DFT results

rev-vdW-DF2 run on the reaction CFO* → CO* + F* on Mo(110) (remark: this method missed its lab check) finished: E_TS − E_IS, with the adsorbed reactant as initial state = 0.18 eV
PBE0-D3(BJ) on r2SCAN+rVV10 geometries run on hydrogenated amorphous silicon carbide (SiC:H) with 42% H (modelled as Si40C44H60), one Ar atom, at one cell's bottleneck, in a ring of 9 Si and 9 C atoms, centred 1.56 Å from the nearest atom of the undisturbed glass, closest contact Ar to H 2.09 Å (remark: not checked against measurements; the glass is a bond-switching model) finished: gas permeation barrier, taken as the maximum insertion energy along the easiest path through the glass with respect to the free gas = 2.12 eV, migration barrier from the lowest-energy site to the highest saddle point on the most favorable path through the glass = 2.39 eV
r2SCAN ΔSCF on r2SCAN+rVV10 geometries run on bare monoclinic HfO2(-111), surface Hf atom (bonded to 6 O, and to Cl of the adsorbate; 1.3 Å below the adsorbate-free surface's top heavy atom; one of 2 alike) beside reacted Cl2 (split into Cl (on O) and Cl (on Hf)), coverage 0.76 per nm² (remark: its lab check passed, but had no case like this; its calibration, in a metal, may not carry over; other products may be lower; less sure for a transition metal in a compound) finished: Hf 4f7/2 binding energy (referenced to the vacuum level of the adsorbate-free surface, calibrated to one measured line) = 21.72 eV
transition-state theory on ωB97M-V//r2SCAN+rVV10 with a CCSD(T) cluster correction run on chlorine-passivated (2×1) reconstruction of the silicon (001) surface, outside the reaction site, reaction C2H4(g) → C2H4* (addition to dangling bonds; one C atom bonds to each site) at the two atoms of one dimer (bare Ge and bare Ge), in-plane supercell area 2.36 nm² (remark: r2SCAN+rVV10 missed its lab check on barriers) finished: log10 of the number of barrier crossings per second per free site from the gas at 1 Torr, 600 °C = 4.3, log10 of the number of barrier crossings per second per free site from the gas at 1 Torr, 800 °C = 3.9, log10 of the number of barrier crossings per second per free site from the gas at 1 Torr, 1000 °C = 3.6, log₁₀ of the first-order rate constant for reaction from the adsorbed state, in s⁻¹, at 400 °C = 9.6, log₁₀ of the first-order rate constant for reaction from the adsorbed state, in s⁻¹, at 600 °C = 10.2, log₁₀ of the first-order rate constant for reaction from the adsorbed state, in s⁻¹, at 800 °C = 10.6
r2SCAN+rVV10 run on Ce-doped monoclinic HfO2 (P21/c) with 6.25% of cation sites substituted, epitaxially strained to the (001) plane of the polar phase at 0% biaxial strain, in its own lowest-energy orientation, single Hf30Ce2O64 SQS (remark: not checked against measurements) finished: pseudocubic lattice parameter, shortest axis = 5.046 Å, intermediate pseudo-cubic cell parameter = 5.252 Å, longest pseudocubic axis = 5.268 Å
r2SCAN+rVV10 run on pristine (0001) facet of α-phase Al2O3, surface Al atom (bonded to 3 O, and to N of the adsorbate; 0.3 Å above the adsorbate-free surface's top heavy atom; one of 2 alike) beside reacted Ta(NMe2)5 (split into C8H24N4Ta (on Al and O) and C2H6N (on Al)), at a coverage of 0.73/nm² (remark: other products may be lower) finished: min. Al-O bond distance = 1.71 Å, max. Al-O bond distance = 1.73 Å, r(Al_surf–N_ads) = 1.95 Å
DFT-r2SCAN run on amorphous form of In2O3, O atom (bonded to 3 In; 3.83 Å from the defect) at interstitial H (charge -1; as a hydroxyl; nearest metals In at 2.6 Å, In at 2.7 Å, In at 2.8 Å, In at 2.8 Å and In at 3.1 Å) (remark: such values missed their lab check; a learned potential made the glass; it may ionize in a larger cell; metals trap two of the electrons, and in HSE06 such forms are almost never as stable as charge +1; includes a lasting rearrangement of the glass) finished: ¹⁷O quadrupole coupling C_Q (eQV_zz/h) = 4.68 MHz, EFG asymmetry parameter η = 0.45
r2SCAN+rVV10 run on Ru_6 on single-layer MoS2, no chemical reaction with the support (remark: this method missed its lab check; its magnetic state differs between methods; the flat form isn't level) finished: energy of the heaped or upright form less the flat-lying form = -1.88 eV